First-principles data

crystal; system; method; remark; result
a-InGaZnO4 (cooling rate 3 K/ps); O atom (neighbours Ga at 1.87 Å (which has 4 O), Zn at 1.99 Å (5 O), In at 2.22 Å (6 O), In at 2.29 Å (6 O)), quenched structure 8, no defects, broadening of 1 eV, energy axis shifted so the ZnO peak matches experiment; r2SCAN with half a core hole; "not checked against measurements; a learned potential made the glass"; "O K-edge XAS peak cross-section (1st of 2 peaks) 1.36 Mb; O K-edge absorption cross section at the 2nd of 2 peaks 0.50 Mb"
amorphous In-Ga oxide (In:Ga = 2:1); "O atom (of a hydroxyl; neighbours In at 2.15 Å (which has 5 O), In at 2.20 Å (6 O), In at 2.25 Å (6 O); H at 0.986 Å; 0.99 Å from the defect) at interstitial H (charge +1; as a hydroxyl; nearest metals In at 2.5 Å, In at 2.7 Å, Ga at 2.7 Å, In at 2.7 Å and In at 2.9 Å), 1 eV broadening, energy scale calibrated to ZnO's measured peak"; r2SCAN with half a core hole; "not checked against measurements; a learned potential made the glass"; "O K-edge XAS peak cross-section (1st of 3 peaks) 0.94 Mb; O K-edge absorption cross section at the 2nd of 3 peaks 1.18 Mb; O K-edge XANES peak cross-section (peak 3 of 3) 1.13 Mb"